Calculated properties

[Ge(C2H3NO2)(OH)4]²⁻ dissolved in water, octahedral, singlet, ligand bound by 1 O on N and 1 carbonyl O; ligand, in any protonation state: acetohydroxamate
functional: ωB97M-V/SMD//B3LYP-D4 with no outer waters
intrinsic atomic orbital charge on Ge: 1.61 e
intrinsic atomic orbital charge on the acetohydroxamate ligand: -1.26 e
mean intrinsic atomic orbital charge per hydroxide ligand: -0.59 e
intrinsic atomic orbital charge on the most positive H: 0.379 e

[Ge(C4H3O5)(OH)3]²⁻ dissolved in water, trigonal bipyramidal, singlet, ligand bound by 1 alcohol O and 1 carboxyl O; ligand, in any protonation state: L-malate
functional: ωB97M-V/SMD//B3LYP-D4 with no outer waters
intrinsic atomic orbital charge on Ge: 1.71 e
intrinsic atomic orbital charge on the L-malate ligand: -2.15 e
mean intrinsic atomic orbital charge per hydroxide ligand: -0.52 e
intrinsic atomic orbital charge on the most positive H: 0.402 e